| crystal | system | method | remark | ¹⁷⁷Hf isotropic hyperfine parameter a_iso [MHz] | ¹⁷⁷Hf anisotropic hyperfine parameter b (A∥ = a + 2b) [MHz] |
|---|---|---|---|---|---|
| ferroelectric orthorhombic HfO2 | pair made of an interstitial H atom and N at the O position, charge +1, spin 1/2, on the O site with 3 Hf at a mean 2.10 Å, about C1 symmetry, nucleus: Hf with 6 O at 2.02 to 2.21 Å and 1 N at 2.49 Å, 2.49 Å from the atom with the most spin | r2SCAN on HSE06 geometries | this charge is never the stable one; the electron may be partly the host's own; the isotropic part lacks core polarization | 8.32 | 7.28 |